Q: What does BEEF-vdW give for Pt(Fe) (site 1 of 3) in Fe7Co [No. 139] (1 out of 28)?
A: The N(E) within ~0.4 eV of EF is 0.761 states/eV per atom, the DOS spin polarization near EF is 3.34 %, the total spin magnetic moment of the cell is 73.79 μB and the largest on-site spin moment is 2.583 μB.

Q: What does r²SCAN give for Zn(Ga) in Ir7Ga [No. 225] (1 out of 4)?
A: The N(E) within ~0.4 eV of EF is 0.756 states/eV per atom.

Q: What does rev-vdW-DF2 give for V(Ta)^{0} (14-fold site) in Zr2Ta3Si4 [No. 14] (simulation box of 36 atoms)?
A: The N(E) within ~0.4 eV of EF is 0.364 states/eV per atom.

Task: estimate the optB88-vdW result for Mg9In2Al [No. 123].
Answer: N(E) within ~0.4 eV of EF 0.392 states/eV per atom

Q: What does mBEEF give for Ba3Mg3In2Ga [No. 189]?
A: The N(E) within ~0.4 eV of EF is 0.853 states/eV per atom.

Task: estimate the LDA result for Ag(Cu) in PuCu2Si2 [No. 139] (1 out of 10) (remark: not the ground state).
Answer: N(E) within ~0.4 eV of EF 1.470 states/eV per atom, DOS spin polarization near EF 81.11 %, total spin magnetic moment of the cell 25.4 μB and largest on-site spin moment 4.731 μB

Q: What does HSE06 give for V(C)^{0} (next to 6 Ti) in HfTi2C2N [No. 156] (simulation box of 54 atoms)?
A: The N(E) within ~0.4 eV of EF is 0.184 states/eV per atom.

Q: What does r²SCAN give for Ge(As) in In4NPAs2 [No. 111] (1 out of 8)?
A: The N(E) within ~0.4 eV of EF is 0.159 states/eV per atom.

Q: What does r²SCAN+SOC give for HfZrCN [No. 99]?
A: The N(E) within ~0.4 eV of EF is 0.227 states/eV per atom.

Task: estimate the r²SCAN+SOC result for Bi substituting for Nb (site 1 of 3) in Nb3V2CN4 [P3m1] (1 in 12).
Answer: N(E) within ~0.4 eV of EF 0.373 states/eV per atom

Q: What does r²SCAN+SOC give for C(i)^{0} in SrPt6Ga4 [No. 187] (simulation box of 33 atoms)?
A: The N(E) within ~0.4 eV of EF is 0.359 states/eV per atom.

Q: What does r²SCAN give for Cd substituting for Au in AuCr4GaS8 [F-43m] (1 in 4) (remark: not the ground state)?
A: The N(E) within ~0.4 eV of EF is 0.159 states/eV per atom, the total spin magnetic moment of the cell is 47.09 μB and the largest on-site spin moment is 2.869 μB.

Q: What does r²SCAN give for In(Ga) (8-fold site) in MgCo4Ga3 [No. 166] (1 out of 12)?
A: The N(E) within ~0.4 eV of EF is 0.387 states/eV per atom.

Task: estimate the r²SCAN result for TaW4Al6 [No. 38].
Answer: N(E) within ~0.4 eV of EF 0.479 states/eV per atom

Task: estimate the r²SCAN result for Si(Ga) in La2Ga2Sn [No. 127] (1 out of 12).
Answer: N(E) within ~0.4 eV of EF 0.517 states/eV per atom

Q: What does r²SCAN give for NbMoS2Se2 [No. 25]?
A: The N(E) within ~0.4 eV of EF is 0.481 states/eV per atom.

Task: estimate the optPBE-vdW result for Au(Pd) in A15 Ti3Pd (1 out of 8).
Answer: N(E) within ~0.4 eV of EF 1.369 states/eV per atom

Q: What does r²SCAN give for In(Pd) (site 3 of 4) in Nb2PtPd9 [No. 123] (1 out of 18)?
A: The N(E) within ~0.4 eV of EF is 0.716 states/eV per atom.

Task: estimate the r²SCAN result for a neutral Si vacancy (next to 4 Si, 2 Ti and 2 Zr) in ZrTiCu2Si4 [P4mm] (32-atom cell).
Answer: N(E) within ~0.4 eV of EF 0.415 states/eV per atom

Task: estimate the r²SCAN result for Al substituting for Co in Co3CuS8 [R-3] (1 in 6).
Answer: N(E) within ~0.4 eV of EF 0.360 states/eV per atom, DOS spin polarization near EF 47.70 %, total spin magnetic moment of the cell 4.415 μB and largest on-site spin moment 1.209 μB

Task: estimate the HSE12s result for Hf(Zr) (site 2 of 2) in ZrMoN2 [No. 148] (1 out of 12).
Answer: N(E) within ~0.4 eV of EF 0.231 states/eV per atom

Q: What does PBEsol give for P(S) (site 5 of 6) in WVS3Te [No. 156] (1 out of 18)?
A: The N(E) within ~0.4 eV of EF is 0.351 states/eV per atom, the DOS spin polarization near EF is -12.59 %, the total spin magnetic moment of the cell is 2.411 μB and the largest on-site spin moment is 0.881 μB.

Task: estimate the PBEsol result for Al(In) in CsCl-type RhIn (1 out of 16).
Answer: N(E) within ~0.4 eV of EF 0.506 states/eV per atom

Q: What does r²SCAN give for MnFe3Ni8 [No. 22]?
A: The N(E) within ~0.4 eV of EF is 0.680 states/eV per atom, the DOS spin polarization near EF is -57.33 % and the largest on-site spin moment is 3.563 μB.